Co7Ag [P4/mmm, #123] / SevenNet-l3i5 (machine-learned potential) / formation energy: 0.09 eV per atom
B4N3P [Pm, #6] / HSE06 / formation energy: -0.58 eV per atom
Zn3PbTeSe3 [Pm, #6] / r²SCAN+SOC / formation energy: -0.60 eV per atom
MgGa4 [I4/m] / LDA / formation energy: -0.01 eV per atom
Mo4Ta [R-3m, #166] / MACE-MPA-0 (machine-learned potential) / formation energy: -0.10 eV per atom
TlRhTiMg [F-43m, #216] / GGA-PBEsol / formation energy: -0.21 eV per atom
Sn2BaCs2Te4 [C2/m, #12] / MS1 / formation energy: -0.97 eV per atom
Ge2Bi2STe4 [R3m, #160] / mBEEF (remark: doubtful: it includes the strain energy of another functional's geometry) / formation energy: -0.08 eV per atom
Cd2ZnBeSeTe3 [Amm2, #38] / r²SCAN+SOC / formation energy: -0.56 eV per atom
Th2NiMgN4 [Pmm2, #25] / MACE-MPA-0 (machine-learned potential) (remark: doubtful: it relaxed to a cell whose proportions differ from the given one's by over 8%) / formation energy: -1.01 eV per atom
BaSrPb2Sb2O [Imm2] / GGA-PBEsol / formation energy: -1.00 eV per atom
Y3AuCu2 [P4/mmm] / r²SCAN / formation energy: -0.47 eV per atom
ZnGa3Ir4 [P4/mmm, #123] / PET-OMat-S (machine-learned potential) / formation energy: -0.37 eV per atom
Sn2HfGeO8 [P2/m, #10] / WC (remark: doubtful: it includes the strain energy of another functional's geometry) / formation energy: -2.13 eV per atom
SnSi5N8 [Pm, #6] / LDA (remark: doubtful: it includes the strain energy of another functional's geometry) / formation energy: -1.14 eV per atom
Ga2SbSe4 [I4/m, #87] / LAK (remark: doubtful: it includes the strain energy of another functional's geometry) / formation energy: -0.42 eV per atom
Sn3CdRh2 [Fmmm, #69] / mBEEF / formation energy: -0.25 eV per atom
Co2Ge2Si [P-3m1] / GGA-PBEsol / formation energy: -0.30 eV per atom
Pd5Ag [P4/mmm] / MACE-MPA-0 (machine-learned potential) / formation energy: -0.02 eV per atom
BiLaNa2Se3S [Pm, #6] / GGA-PBEsol / formation energy: -1.24 eV per atom
Zn2Mg3S4Te [P1, #1] / SevenNet-l3i5 (machine-learned potential) / formation energy: -1.05 eV per atom
Zn3CdS4 [Amm2, #38] / r²SCAN / formation energy: -0.93 eV per atom
Pd2HfLa [P4/mmm, #123] / r²SCAN / formation energy: -0.70 eV per atom
RuCu2Ag [P3m1] / LDA (remark: doubtful: it includes the strain energy of another functional's geometry) / formation energy: 0.31 eV per atom